{"compound": "Ag7As", "space_group": "Fm-3m, cubic", "method": "r²SCAN", "mean Bader effective charge QB of Ag [e]": 0.03, "mean Bader effective charge QB of As [e]": -0.24}
{"compound": "Mg4GaSn2", "space_group": "P1, triclinic", "method": "r²SCAN", "mean Bader effective charge QB of Mg [e]": 1.46, "mean Bader effective charge QB of Ga [e]": -2.25, "mean Bader effective charge QB of Sn [e]": -1.79}
{"compound": "LaCo2Cu", "space_group": "R3m, rhombohedral", "method": "r²SCAN", "mean Bader effective charge QB of La [e]": 1.43, "mean Bader effective charge QB of Co [e]": -0.43, "mean Bader effective charge QB of Cu [e]": -0.56}
{"compound": "C13H17NO2S", "space_group": "P-1, triclinic", "method": "r2SCAN+rVV10", "mean Bader effective charge QB of C [e]": 0.21, "mean Bader effective charge QB of H [e]": 0.04, "mean Bader effective charge QB of O [e]": -1.17, "mean Bader effective charge QB of N [e]": -1.33, "mean Bader effective charge QB of S [e]": 0.20}
{"compound": "Y2TiGaN", "space_group": "P4/mmm", "method": "r²SCAN", "mean Bader effective charge QB of Y [e]": 1.56, "mean Bader effective charge QB of Ti [e]": 0.89, "mean Bader effective charge QB of Ga [e]": -1.97, "mean Bader effective charge QB of N [e]": -2.04}
{"compound": "Hf4C3S", "space_group": "R-3m, rhombohedral", "method": "r²SCAN", "mean Bader effective charge QB of Hf [e]": 1.97, "mean Bader effective charge QB of C [e]": -2.16, "mean Bader effective charge QB of S [e]": -1.38}
{"compound": "Rb2HfMoN4", "space_group": "I-4, tetragonal", "method": "r²SCAN", "mean Bader effective charge QB of Rb [e]": 0.82, "mean Bader effective charge QB of Hf [e]": 2.31, "mean Bader effective charge QB of Mo [e]": 2.26, "mean Bader effective charge QB of N [e]": -1.55}
{"compound": "La5AgGa4", "space_group": "P4/mmm, tetragonal", "method": "r²SCAN", "mean Bader effective charge QB of La [e]": 1.21, "mean Bader effective charge QB of Ag [e]": -1.12, "mean Bader effective charge QB of Ga [e]": -1.23}
{"compound": "Ba2AlH7", "space_group": "C2/c, monoclinic", "method": "r²SCAN", "mean Bader effective charge QB of Ba [e]": 1.47, "mean Bader effective charge QB of Al [e]": 2.34, "mean Bader effective charge QB of H [e]": -0.75}
{"compound": "Fe2IrPt9", "space_group": "P4/mmm, tetragonal", "method": "r²SCAN", "mean Bader effective charge QB of Fe [e]": 1.04, "mean Bader effective charge QB of Ir [e]": 0.14, "mean Bader effective charge QB of Pt [e]": -0.25}
{"compound": "BaNiN3", "space_group": "C2/m, monoclinic", "method": "r²SCAN", "mean Bader effective charge QB of Ba [e]": 1.47, "mean Bader effective charge QB of Ni [e]": 0.62, "mean Bader effective charge QB of N [e]": -0.70}
{"compound": "Y2CoGe", "space_group": "Amm2", "method": "r²SCAN", "mean Bader effective charge QB of Y [e]": 1.55, "mean Bader effective charge QB of Co [e]": -1.33, "mean Bader effective charge QB of Ge [e]": -1.76}
{"compound": "C6H18Cl2MnN18O4", "space_group": "P3, trigonal", "method": "r2SCAN+rVV10", "mean Bader effective charge QB of Mn [e]": 1.48, "mean Bader effective charge QB of C [e]": 1.35, "mean Bader effective charge QB of O [e]": -1.06, "mean Bader effective charge QB of N [e]": -0.84, "mean Bader effective charge QB of H [e]": 0.40, "mean Bader effective charge QB of Cl [e]": 1.27}
{"compound": "ZrRu4Al3", "space_group": "P4/mmm", "method": "r²SCAN", "mean Bader effective charge QB of Zr [e]": 1.59, "mean Bader effective charge QB of Ru [e]": -1.80, "mean Bader effective charge QB of Al [e]": 1.87}
{"compound": "C10H11NO3S", "space_group": "P-1", "method": "r2SCAN+rVV10", "mean Bader effective charge QB of C [e]": 0.14, "mean Bader effective charge QB of H [e]": 0.08, "mean Bader effective charge QB of O [e]": -1.31, "mean Bader effective charge QB of N [e]": -1.41, "mean Bader effective charge QB of S [e]": 3.12}
{"compound": "Ta6NbW2", "space_group": "C2/m, monoclinic", "method": "r²SCAN", "mean Bader effective charge QB of Ta [e]": 0.21, "mean Bader effective charge QB of Nb [e]": 0.47, "mean Bader effective charge QB of W [e]": -0.88}
{"compound": "AgHg2PdF8", "space_group": "P2/m, monoclinic", "method": "r²SCAN", "mean Bader effective charge QB of Ag [e]": 0.86, "mean Bader effective charge QB of Hg [e]": 1.36, "mean Bader effective charge QB of Pd [e]": 1.61, "mean Bader effective charge QB of F [e]": -0.65}
{"compound": "NbRh3In2", "space_group": "P4/mmm, tetragonal", "method": "r²SCAN", "mean Bader effective charge QB of Nb [e]": 1.21, "mean Bader effective charge QB of Rh [e]": -0.82, "mean Bader effective charge QB of In [e]": 0.63}
{"compound": "zinc-blende MgSe", "method": "r2SCAN+rVV10", "mean Bader effective charge QB of Mg [e]": 1.65, "mean Bader effective charge QB of Se [e]": -1.65}
{"compound": "TiMo3Ga2C2", "space_group": "P3m1", "method": "r²SCAN", "mean Bader effective charge QB of Ti [e]": 1.49, "mean Bader effective charge QB of Mo [e]": 0.84, "mean Bader effective charge QB of Ga [e]": -0.41, "mean Bader effective charge QB of C [e]": -1.60}
{"compound": "CsGdS2", "space_group": "R-3m, rhombohedral", "method": "r2SCAN+rVV10", "mean Bader effective charge QB of Cs [e]": 0.79, "mean Bader effective charge QB of Gd [e]": 1.94, "mean Bader effective charge QB of S [e]": -1.36}
{"compound": "Y6SnSe4", "space_group": "Cmcm, orthorhombic", "method": "r2SCAN+rVV10", "mean Bader effective charge QB of Y [e]": 1.50, "mean Bader effective charge QB of Sn [e]": -2.39, "mean Bader effective charge QB of Se [e]": -1.66}
{"compound": "Sr2Ag2Sn", "space_group": "C2/c, monoclinic", "method": "r²SCAN", "mean Bader effective charge QB of Sr [e]": 1.34, "mean Bader effective charge QB of Ag [e]": -0.78, "mean Bader effective charge QB of Sn [e]": -1.12}
{"compound": "LaY2Pd", "space_group": "Pnma, orthorhombic", "method": "r²SCAN", "mean Bader effective charge QB of La [e]": 0.79, "mean Bader effective charge QB of Y [e]": 0.85, "mean Bader effective charge QB of Pd [e]": -2.49}
{"compound": "AuTeO4", "space_group": "C2/m, monoclinic", "method": "r²SCAN", "mean Bader effective charge QB of Au [e]": 0.97, "mean Bader effective charge QB of Te [e]": 3.39, "mean Bader effective charge QB of O [e]": -1.09}
{"compound": "Sc5Ni3", "space_group": "P63/mcm, hexagonal", "method": "r²SCAN", "mean Bader effective charge QB of Sc [e]": 1.28, "mean Bader effective charge QB of Ni [e]": -2.05}
{"compound": "ordered Sr1.5Ca1.5Zn2", "space_group": "Amm2, orthorhombic", "method": "r²SCAN", "mean Bader effective charge QB of Sr [e]": 1.22, "mean Bader effective charge QB of Ca [e]": 0.89, "mean Bader effective charge QB of Zn [e]": -1.58}
{"compound": "Sc3AuSi3", "space_group": "C2/m, monoclinic", "method": "r²SCAN", "mean Bader effective charge QB of Sc [e]": 1.51, "mean Bader effective charge QB of Au [e]": -1.57, "mean Bader effective charge QB of Si [e]": -0.99}
{"compound": "Li2MgNpS4", "space_group": "P2/m, monoclinic", "method": "r²SCAN", "mean Bader effective charge QB of Li [e]": 0.91, "mean Bader effective charge QB of Mg [e]": 1.71, "mean Bader effective charge QB of Np [e]": 2.03, "mean Bader effective charge QB of S [e]": -1.39}
{"compound": "PdTeS", "space_group": "P3m1", "method": "r2SCAN+rVV10", "mean Bader effective charge QB of Pd [e]": 0.11, "mean Bader effective charge QB of Te [e]": 0.43, "mean Bader effective charge QB of S [e]": -0.54}
{"compound": "C15H14BrNO", "space_group": "P-1", "method": "r2SCAN+rVV10", "mean Bader effective charge QB of C [e]": 0.10, "mean Bader effective charge QB of H [e]": 0.06, "mean Bader effective charge QB of O [e]": -1.13, "mean Bader effective charge QB of N [e]": -1.13, "mean Bader effective charge QB of Br [e]": -0.10}
{"compound": "Li2YTl", "space_group": "Fm-3m", "method": "r²SCAN", "mean Bader effective charge QB of Li [e]": 0.82, "mean Bader effective charge QB of Y [e]": 1.31, "mean Bader effective charge QB of Tl [e]": -2.96}